monoclinic Nb2ZnSr6O12 (space group C2/m, no. 12)
functional: r²SCAN
effective hole mass parallel to b: 2.5 m_e
effective hole mass 21° away from the [10−1] direction: 2.8 m_e
effective hole mass 27° away from the [101] direction: 5.0 m_e

triclinic Mo2Na2O7 (space group P-1, no. 2)
functional: r²SCAN
hole mass 2° off the a-axis: 3.6 m_e
effective hole mass 9° away from the [01−1] direction: 37 m_e

double perovskite OsPr2LiO6
functional: r²SCAN
hole mass 10° off the ab-plane normal: 2.1 m_e
effective hole mass parallel to b: 3.4 m_e
hole mass 10° off the a-axis: 4.0 m_e

triclinic V6Mg2Cu4O21 (space group P1, no. 1)
functional: r²SCAN
hole mass 11° off the a-axis: 13 m_e
hole effective mass at 12° from the normal to the ac plane: 21 m_e

monoclinic Sr3Cs2Cl8 (space group C2/m, no. 12)
functional: r2SCAN+rVV10
effective hole mass parallel to b: 4.9 m_e
effective hole mass 22° away from the [10−1] direction: 20 m_e
effective hole mass 20° away from the [101] direction: 35 m_e

Cs3Mo4O4(PO4)3 (space group P1)
functional: r2SCAN+U
hole effective mass along c: 2.1 m_e
effective hole mass parallel to b: 7.6 m_e
mh* (⊥ bc plane): 43 m_e

monoclinic Np2Sr2O7 (space group P2_1/m, no. 11)
functional: r²SCAN
effective hole mass parallel to b: 3.4 m_e

LaP6N12H4 (space group Aem2)
functional: r²SCAN
hole effective mass along c: 1.4 m_e
effective hole mass parallel to b: 3.8 m_e
hole effective mass along [100]: 14 m_e

monoclinic ScCoF5 (space group C2/c, no. 15)
functional: r2SCAN+U
hole effective mass along [100]: 37 m_e

orthorhombic Ga2Rb2P2S9 (space group Pmn2_1, no. 31)
functional: r2SCAN+rVV10
effective hole mass parallel to b: 1.5 m_e
hole effective mass along c: 4.9 m_e
hole effective mass along [100]: 10 m_e

Bi2AsS2 (space group C2/m)
functional: r2SCAN+rVV10
mh at 9° to the (100) plane normal: 0.18 m_e
effective mass of holes at 9° to the c-axis: 0.38 m_e
effective hole mass parallel to b: 0.56 m_e

BaHgSnS4 (space group Pnn2)
functional: r2SCAN+rVV10
hole effective mass along [100]: 1.2 m_e
hole effective mass along c: 2.0 m_e
effective hole mass parallel to b: 3.8 m_e

trigonal TaHfInO6 (space group P-31c, no. 163)
functional: r²SCAN
ab-plane hole mass: 7.6 m_e
hole effective mass along c: 0.98 m_e

Cu2MgF8 (space group P21/c)
functional: r²SCAN
effective hole mass parallel to b: 1.5 m_e
effective hole mass 20° away from the [101] direction: 32 m_e

monoclinic C18H6S3 (space group P2_1, no. 4)
functional: r2SCAN+rVV10
effective hole mass parallel to b: 2.1 m_e
hole mass 12° off the ab-plane normal: 3.4 m_e
hole mass 12° off the a-axis: 9.6 m_e

Ho3GaO6 (space group Cmc21)
functional: r²SCAN
hole effective mass along c: 0.81 m_e
effective hole mass parallel to b: 9.1 m_e
hole effective mass along [100]: 13 m_e

rhombohedral LiNa2SbCl6 (space group R3, no. 146)
functional: r2SCAN+rVV10
ab-plane hole mass: 8.6 m_e
hole effective mass along c: 3.2 m_e

monoclinic Ag2SeCl (space group P2_1/c, no. 14)
functional: r²SCAN
hole effective mass along c: 0.54 m_e
effective hole mass parallel to b: 0.89 m_e
mh* (⊥ bc plane): 44 m_e

tetragonal SnCdRb2O4 (space group I-4, no. 82)
functional: r²SCAN
ab-plane hole mass: 4.2 m_e
hole effective mass along c: 1.9 m_e

rhombohedral In2Mg3Se6 (space group R3, no. 146)
functional: r2SCAN+rVV10
ab-plane hole mass: 4.5 m_e
hole effective mass along c: 0.48 m_e

orthorhombic Cu2SrGeSe4 (space group Pmn2_1, no. 31)
functional: r2SCAN+rVV10
effective hole mass parallel to b: 0.48 m_e
hole effective mass along [100]: 1.4 m_e
hole effective mass along c: 1.5 m_e

Tl5MnBr8 (space group C2)
functional: r2SCAN+U+rVV10
hole effective mass along [100]: 1.1 m_e
effective hole mass parallel to b: 19 m_e

Ca2InTaO6 (space group C2/m)
functional: r²SCAN
hole mass 9° off the ab-plane normal: 1.8 m_e
effective hole mass parallel to b: 2.1 m_e
hole mass 9° off the a-axis: 12 m_e

triclinic C24H26O6S2 (space group P-1, no. 2)
functional: r2SCAN+rVV10
effective mass of holes at 2° to the b-axis: 2.1 m_e

trigonal TaK3Cl2F6 (space group P-3m1, no. 164)
functional: r²SCAN
ab-plane hole mass: 38 m_e
hole effective mass along c: 8.3 m_e

monoclinic Tc2Y5O12 (space group C2/m, no. 12)
functional: r²SCAN
hole mass 2° off the a-axis: 2.2 m_e
effective hole mass parallel to b: 9.1 m_e
hole mass 2° off the ab-plane normal: 12 m_e

tetragonal NpTl2O4 (space group I4/mmm, no. 139)
functional: r²SCAN
ab-plane hole mass: 32 m_e

K2Se2O5 (space group P1)
functional: r²SCAN
hole mass 4° off the a-axis: 3.0 m_e
hole effective mass at 12° from the normal to the ac plane: 17 m_e
effective mass of holes at 15° to the c-axis: 31 m_e

ZnTa2(P2O7)3 (space group P21/c)
functional: r²SCAN
effective hole mass parallel to b: 9.4 m_e
hole mass 11° off the a-axis: 21 m_e

trigonal NpK2Br6 (space group P-31m, no. 162)
functional: r2SCAN+rVV10
hole effective mass along c: 2.3 m_e

RbKCdF4 (space group I4mm)
functional: r²SCAN
ab-plane hole mass: 0.94 m_e

tetragonal AlMnCoO4 (space group P4_122, no. 91)
functional: r2SCAN+U
ab-plane hole mass: 8.4 m_e
hole effective mass along c: 1.6 m_e